RPBE ΔSCF on r²SCAN+rVV10 geometries run on bare cubic TaN(100), distorted, surface N atom (bonded to 5 Ta, and to Si of the adsorbate; 0.6 Å below the adsorbate-free surface's top heavy atom) beside intact adsorbed SiH3(NiPr2), coverage 0.65 per nm² (remark: its lab check passed, but had no case like this; the thin slab distorts; the surface is metastable, as it has a lower form; the slab is probably too thin, so it may be 0.4 eV off; at best metastable, as a reacted form is lower) finished: binding energy of the N 1s photoemission line (zero at the Fermi level, calibrated using one measured line) = 397.87 eV, EB(N 1s) − EB(substrate N 1s) = -0.58 eV
r²SCAN ΔSCF on r²SCAN+rVV10 geometries run on hydroxylated monoclinic HfO2 (001) facet with 7.6 μ-OH groups per nm², N atom (in C2H6HfN; bonded to 2 C and Hf) of the adsorbed product of the step O-H* + (O)2Hf(NMe2)2* → (O)3Hf(NMe2)* + HNMe2 (earlier: Hf(NMe2)4 binds at O-H and loses NMe2 as HNMe2, then the grafted group loses NMe2 as HNMe2 to another O-H), adsorption density 0.95 nm⁻² (remark: its lab check passed, but had no case like this; the product may have lower forms) finished: EB(N 1s) (adsorbate-free surface E_vac = 0, calibrated to one experimental line) = 402.35 eV
r²SCAN ΔSCF on r²SCAN+rVV10 geometries run on bare (0001)-oriented β-Si3N4 surface, surface N atom (bonded to 2 Si, and to Mg of the adsorbate; 0.3 Å below the adsorbate-free surface's top heavy atom; one of 2 alike) beside reacted MgCp2 (split into C5H5Mg (on N and Si) and C5H5 (on Si)), adsorption density 0.67 nm⁻² (remark: its lab check passed, but had no case like this; the surface is metastable, as it has a lower form; other products may be lower) finished: EB(N 1s) (adsorbate-free surface E_vac = 0, calibrated to one experimental line) = 401.51 eV, EB(N 1s) − EB(substrate N 1s) = -1.13 eV, N 1s initial-state shift vs. the substrate line = -1.01 eV, final-state component of the N 1s CLS (referenced to the substrate line) = -0.12 eV
RPBE ΔSCF on r²SCAN+rVV10 geometries run on bare TiN(100), surface N atom (bonded to 5 Ti, and to Ti of the adsorbate; 0.1 Å above the adsorbate-free surface's top heavy atom) beside the adsorbed product of the step TiCl4 → TiCl3* + Cl*, coverage 0.86 per nm² (remark: its lab check passed, but had no case like this; not fully relaxed in its magnetic state; the product may have lower forms) finished: binding energy of the N 1s photoemission line (zero at the Fermi level, calibrated using one measured line) = 397.47 eV, EB(N 1s) − EB(substrate N 1s) = 0.26 eV